Computed values

compound; space group; theory; result
trigonal MoW₃Se₄S₄; #156; r2SCAN+rVV10; "B/G ratio 1.39; compressional wave velocity 3.74 km s⁻¹; vt 2.27 km s⁻¹; average sound velocity 2.50 km s⁻¹; T_Debye 278 K; κph,min 0.64 W/(m K)"
monoclinic C₁₈H₁₄ClNO₂; #4; HSE06 hybrid DFT; "computed smallest direct gap 3.92 eV; bandgap calculated with spin–orbit coupling (SOC) 3.86 eV"
Ca3MgSn; Cmcm; r2SCAN meta-GGA; "volume-specific absorption cross-section σ_abs/V of a small sphere in H₂O (400–700 nm) 23 μm²/μm³; volume-specific absorption cross-section σ_abs/V of a small sphere in H₂O (700–1350 nm) 5.9 μm²/μm³"
monoclinic NiCuF₄; #7; r2SCAN+U; "energy above the ground-state hull 24 meV atom⁻¹; calculated density 4.93 g/cm^3"